Simulation summary

C_{i} in c-In2O3 (charge +4) was studied in DFT-HSE06, where its on-site force constant of C (softest direction) equals 23.8 eV/Å², its on-site force constant of C (intermediate direction) equals 76.7 eV/Å² and its on-site force constant of C (stiffest direction) equals 80.3 eV/Å².

The reaction In* + F* + Htfac(g) → In(tfac)* + HF(g) (tfac = trifluoroacetylacetonate) at a top In atom (originally bonded to 6 F) on InF3 surface with (01-12) orientation (1.17 nm² cell) was studied in r2SCAN+rVV10 (remark: not checked against measurements), where its reaction energy of the ligand's uptake equals -0.40 eV.

the F-for-O substitution in amorphous Ga-Zn oxide with 1 Ga to every 5 Zn (mean over sites) was studied in HSE06 (relaxed in HSE06) + transition-state theory with r2SCAN prefactors (remark: a learned potential made the glass; not checked against measurements; a lower hop is often missed; one hop doesn't show how mobile it is), where its log10 of the lowest-barrier hop's rate per second (charge +1, F moves to another place, at 100 °C) equals -5.1, its log10 of the lowest-barrier hop's rate per second (charge +1, F moves to another place, at 250 °C) equals 0.1 and its log10 of the lowest-barrier hop's rate per second (charge +1, F moves to another place, at 400 °C) equals 3.1.

Within LC-ωPBE-D3(BJ)/SMD//B3LYP-D4, the aqueous cleavage of the Si-N bond of Si(OSiH3)3-NHSiH3 (a cluster model of silicon oxynitride) by H2PO4⁻ (3 further explicit waters, etchant at 1 mol/L, associative path) (remark: this method missed its lab check; ωB97M-V's Si-N barriers are far below those from measured etch rates) is found to have a Gibbs energy barrier at 25 °C (largest rise from the reactants or any minimum reached first) of 56.3 kJ/mol and a log10 of the Eyring rate per bond in s⁻¹ (25 °C, 1 mol/L of etchant) of 2.9.

Within LAK on r2SCAN geometries, an O atom (bonded to 1 Ga and 3 Zn; 2.93 Å from the defect) at an O vacancy holding two H (charge +2; as one H on metal and a hydroxyl; the missing O was bonded to 1 Ga and 3 Zn; nearest metals Zn at 1.7 Å, Zn at 2.0 Å, Zn at 2.9 Å, Ga at 3.0 Å and Zn at 3.1 Å) in amorphous oxide of Ga and Zn in the atomic ratio 1:2 (remark: such values missed their lab check; a learned potential made the glass; includes a lasting rearrangement of the glass; the sign means little, as η is near 1) is found to have a quadrupole coupling C_Q of ¹⁷O of 3.50 MHz.

Ag_{Hf} in HfC [Fm-3m, No. 225] (rich limits set by the pure elements or spontaneous vacancies, ignoring other compounds) was studied in RPBE on r2SCAN geometries (remark: not checked against measurements), where its solution energy (Hf-rich, Ag from bulk Ag) equals 6.51 eV and its solution energy (C-rich, Ag from bulk Ag) equals 5.39 eV.

Within DFT-r2SCAN, F on O's site in amorphous In-Ga-Zn oxide (In:Ga:Zn = 1:3:6) (at an O site originally bonded to Ga at 1.93 Å, Zn at 1.96 Å, Zn at 1.99 Å, Zn at 2.05 Å, Fermi level at the conduction band minimum, against ½F2 and ½O2) (remark: a learned potential made the glass; not checked against measurements; one site in one model; includes a lasting rearrangement of the glass) is found to have a formation energy (charge +1) of -1.28 eV.

a three-N-backbonded Ga dangling bond plus OH near the interface between Si3N4 and the polar faces of GaN (0.6 Å into the GaN from interface 1, the Ga face, (0001), of GaN against Si3N4) was studied in DFT-HSE06 (remark: one site in one model; the defect moves or rebonds away from this site; the site was built around H, so may be tight; a lower structure may be missing; the passivant also bonds to other atoms; its depth differs with its charge; not checked against measurements), where its binding energy (positive if bound) relative to a free OH radical (Fermi level at the CBM of GaN) equals 4.36 eV.

Re_{Cu} in Al2Cu [I4/mcm, No. 140] was studied in PBEsol on r2SCAN geometries (remark: not checked against measurements), where its solution energy (against bulk Re and bulk Cu) equals 0.64 eV.

gaseous COBr (name: bromooxocarbon) was studied in G0W0@ωB97X-D3(BJ)//ωB97X-D3(BJ) (remark: not checked against measurements), where its binding energy of occupied level 1 (counted from the highest, with levels of like energy grouped) equals 10.2 eV, its binding energy of occupied level 2 (counted from the highest, with levels of like energy grouped) equals 11.3 eV, its binding energy of occupied level 3 (counted from the highest, with levels of like energy grouped) equals 11.6 eV, its binding energy of occupied level 4 (counted from the highest, with levels of like energy grouped) equals 15.0 eV, its binding energy of occupied level 5 (counted from the highest, with levels of like energy grouped) equals 16.3 eV and its binding energy of occupied level 6 (counted from the highest, with levels of like energy grouped) equals 16.8 eV.

the Si–Ge bond-breaking reaction in the etching of SiGe by aqueous HF2⁻ with NH4⁺, modeled by the SiH(GeH3)(OH)-GeH3 cluster (3 further explicit waters, etchant at 1 mol/L, its parts already together, associative path) was studied in B3LYP-D4/C-PCM (remark: this method missed its lab check; ωB97M-V's barriers for Ge and SiGe are far above those from measured etch rates), where its Gibbs energy rise at 25 °C (between the two points that set ωB97M-V's barrier) equals 63.0 kJ/mol.

Within B3LYP-D4/C-PCM with no outer waters, aqueous [Ge(C7H4O3)(OH)4]²⁻ (octahedral, singlet, ligand bound by 1 carboxyl O and 1 phenolic O; ligand, in any protonation state: salicylate) is found to have a O-H bond length of the most positive H of 0.968 Å, a zero-point energy of 394.8 kJ/mol and a coordination number of Ge of 6.

zinc blende GaN with Mg on 4.17% of the cation sites and Ta on 2.08% of the cation sites (stress-free, one quasi-random Ga45Mg2TaN48 cell) was studied in HSE06 on r2SCAN+rVV10 geometries (remark: not checked against measurements), where its highest filled level relative to the wurtzite phase's (aligned at the anions) equals 0.24 eV and its lowest empty level relative to the wurtzite phase's (aligned at the anions) equals -0.21 eV.

Within DFT-HSE06, Sn_{Y} in cubic Y2O3 (on the Y site with 6 O neighbours at a mean 2.28 Å, net spin 0 μB at charge -1 and 1 μB at charge -2) (remark: one charge is never the lowest (negative U)) is found to have a mass-weighted displacement ΔQ between the charge states (-1/-2) of 5.24 amu^½ Å and a largest displacement of an atom between the charge states (-1/-2) of 0.41 Å.

Within PBEsol + Kubo-Greenwood, disorder due to antisite defects in CoSi2 [Fm-3m, No. 225] (long-range order parameter 0.74, where 1 is ordered and 0 random, begun with parallel moments, atoms at rest, averaged over directions, two spin channels in parallel) (remark: not checked against measurements; spin mixing could raise it; not fully relaxed) is found to have a residual resistivity of 154 μΩ cm.

the aqueous oxidation of the Ge-Ge bond of GeH-Ge at a corner of a ten-atom cage cut from germanium and capped with H, as on a (111) face (a cluster model of germanium) by H2O2 (3 further explicit waters, etchant at 1 mol/L, one-step oxidation) was studied in LC-ωPBE-D3(BJ)/SMD//B3LYP-D4 (remark: this method missed its lab check; the change with temperature is unreliable; B3LYP-D4 and ωB97M-V disagree, so the saddle may be misplaced; ωB97M-V's barriers for Ge and SiGe are far above those from measured etch rates), where its log10 of the Eyring rate per bond in s⁻¹ (80 °C, 1 mol/L of etchant) equals -19.2.